Compound; Space group; Case; Functional; Remark; Result; experiment
zircon-type hafnium silicate; -; Nb substitutional on Hf, on 1 of 6 sublattice sites; revPBE; doubtful: it includes the strain energy of another functional's geometry; substitution energy E_sub 3.75 eV; -
AlGa2ScO6; R3, no. 146; -; DFT-PBE; -; cell volume per atom 10.2 Å3/atom; -
AgYCs2F6; Fm-3m, no. 225; (110) facet, thickness t = 13.3 Å; DFT-r2SCAN; -; E_surf 0.32 J/m^2; -
TiVC2; P4/mmm; (110) surface, 6.3 Å film; DFT-r2SCAN; -; work function 3.85 eV; -
SnPbSTe; R3m, no. 160; -; DFT-PBEsol; -; "lattice parameter a 4.312 angstrom; unit cell dimension c 21.02 angstrom"; -
Si3CGe2; P3m1; (11-20) surface, 9.1 Å film; DFT-PBE; -; N(E) within ~0.2 eV of E_F 0.162 states/eV per atom; -
VTaO5; Pnma, no. 62; -; DFT-PBEsol; -; ΔE_f -2.70 eV atom⁻¹; -
Sn3CaSe2S2; P4/mmm, no. 123; -; vdW-DF-C09; -; ΔE_f -1.02 eV atom⁻¹; -
bcc iron; Im-3m, no. 229; -; DFT-PBEsol; -; "lattice parameter a 2.786 angstrom; mass per unit volume 8.575 g/cm3; ⟨d_NN⟩ 2.413 angstrom; average distance d_avg from Fe to the 8 nearest atoms 2.413 angstrom"; a = 2.866 Å (α (bcc), 298 K), density = 7870 kg/m³, or 7.87 g/cm³ (at STP)
InScN2; R-3m, no. 166; neutral N vacancy, biaxially strained by +1.6% in the (0001) plane ({111} in cubic notation), cell of 28 atoms; DFT-PBEsol; -; "calculated largest energy gap near the Fermi level 1.496 eV; calculated occupied-unoccupied gap 0.000 eV"; -
Ga5As2Sb3; -; film, in (100) orientation,, approximately 8 Å thick, {110} in cubic notation, with nitrogen replacing the outermost arsenic; DFT-PBEsol; -; calculated E_gap 0.73 eV; -
Ta3Ge4Si2; C222, no. 21; -; DFT-PBEsol; -; "lattice parameter a 4.889 angstrom; b lattice parameter 8.460 angstrom; unit cell dimension c 6.680 angstrom; mass per unit volume 10.69 g/cm3; ⟨d_NN⟩ 2.603 angstrom; shortest nearest-neighbor distance 2.592 angstrom"; -